When Au4Hf2Se5S in Pm is calculated with DFT-LDA (remark: doubtful: it includes the strain energy of another functional's geometry), the formation energy is -0.55 eV per atom.
When RuWO5 in Amm2 is calculated with WC (remark: doubtful: it includes the strain energy of another functional's geometry), the formation energy is -1.62 eV per atom.
We ran r²SCAN on MoAg2 in Cmcm and found that its formation energy is 0.61 eV per atom.
When Li3AuS2 in R32 is calculated with MACE-MPA-0 (machine-learned potential), the formation energy is -0.84 eV per atom.
When Pb4MnSe4Te in I-4 is calculated with PET-OMat-S (machine-learned potential), the formation energy is -0.45 eV per atom.
When BaAgP in P63/mmc is calculated with RPA@r2SCAN (remark: doubtful: it includes the strain energy of another functional's geometry), the formation energy is -0.85 eV per atom.
When Ti4AlPbC2 in P-6m2 is calculated with DFT-LDA, the formation energy is -0.75 eV per atom.
When Sr2Ni6Sn in C2/m is calculated with SOGGA11, the formation energy is -0.08 eV per atom.
We ran HSE on Li7Cu in Cmmm (remark: doubtful: it includes the strain energy of another functional's geometry) and found that its formation energy is 0.01 eV per atom.
We ran r2SCAN-L on HfZr2Ru4Ge2Si2 in Immm (remark: doubtful: it includes the strain energy of another functional's geometry) and found that its formation energy is -0.68 eV per atom.
We ran GGA-PBEsol on Ca6SSe3Te2 in C2/m and found that its formation energy is -1.90 eV per atom.
When Ba2IrZnO6 in Fm-3m is calculated with r²SCAN, the formation energy is -2.02 eV per atom.